With revPBE, we obtain for InAlSb2 (space group P-4m2) (-2.25% biaxial strain in the (001) plane, other dimensions held) a computed electronic band gap of 0.82 eV.
Calculations on Sn7Ge3Si2 (space group P3m1) (-1.6% uniaxial strain along [1-100]) with HSE03 (remark: doubtful: the step to a band edge, which was taken from another method's bands, may not hold here) yield a computed electronic band gap of 0.00 eV.
Calculations on ordered Al0.75Ga0.25Bi (space group P-43m) with HSEsol yield a computed electronic band gap of 0.00 eV.
Calculations on Zr2PbBaO6 (space group P4/mmm) with HSE06@PBE yield a computed electronic band gap of 4.76 eV.
Calculations on ordered AlP0.5As0.5 (space group R3m) with GW (G0W0@PBEsol) yield a computed electronic band gap of 2.00 eV.
Calculations on Na3SbO4 (space group P-43n) (+1% biaxial strain in the (111) plane) with PW91 yield a computed electronic band gap of 2.17 eV.
With revPBE, we obtain for ordered Mg0.5Zn0.5S0.75Se0.25 (space group P3m1) a computed electronic band gap of 1.84 eV.
Calculations on ZrBeSi (space group P63/mmc) (-1% biaxial strain in the (11-20) plane) with HSEsol yield a computed electronic band gap of 0.00 eV.